Ba<sub>5</sub>CaMg<sub>3</sub> in P6<sub>3</sub>/mcm was studied in DFT-r2SCAN, where its E<sub>f</sub> equals 0.0 eV per atom. Within r²SCAN+rVV10, SrAl<sub>2</sub>SiS<sub>6</sub> in C2/c is found to have a shear modulus of elasticity of 11.1 GPa, a Young's modulus of 29.8 GPa, a lateral contraction ratio ν of 0.34, a density of 2.45 g/cm3, a bulk modulus (K) of 29.8 GPa and an elastic anisotropy index Aᵁ of 5.3. Within DFT-r2SCAN, Ti3Mn in Cmcm is found to have a μ_0M_s of 0.21 T and a P(E<sub>F</sub>) of 68 %. Within r²SCAN + SOC, K3Ca(AsO4)2 in C2/m is found to have a MCA constant of 0.0027 MJ/m³, a magnetocrystalline energy of 0.0019 meV per magnetic atom and a spin-only magnetisation of 0.05 T. Within r²SCAN+rVV10, Ba<sub>2</sub>La<sub>2</sub>Bi<sub>2</sub>P in I4/mmm is found to have a shear modulus of elasticity of 20.0 GPa, a Young's modulus of 51.4 GPa, a lateral contraction ratio ν of 0.28, a density of 5.99 g/cm3, a bulk modulus (K) of 39.2 GPa and an elastic anisotropy index Aᵁ of 2.3. Ca2ZrPd9 in P4/mmm was studied in DFT-r2SCAN, where its interband contribution to ε<sub>2</sub> at 0.5 eV equals 52, its interband contribution to ε<sub>2</sub> at 0.75 eV equals 22, its interband contribution to ε<sub>2</sub> at 1 eV equals 14, its interband contribution to ε<sub>2</sub> at 1.25 eV equals 17, its interband contribution to ε<sub>2</sub> at 1.5 eV equals 16 and its interband contribution to ε<sub>2</sub> at 2 eV equals 26. LaAu<sub>2</sub>Sn<sub>3</sub> in C2/m was studied in DFT-r2SCAN, where its principal EFG component V<sub>zz</sub> at the La site equals -4.17 ×10²¹ V/m², its EFG asymmetry parameter η at the La site equals 0.79, its absolute value of the nuclear quadrupole coupling constant of lanthanum equals 20.8 MHz and its La NQR frequency ν<sub>NQR</sub> (highest line) equals 4.16 MHz. GdI in R-3m was studied in r²SCAN+rVV10, where its interband contribution to ε<sub>2</sub> at 3 eV equals 4.6 and its interband contribution to ε<sub>2</sub> at 5 eV equals 5.0.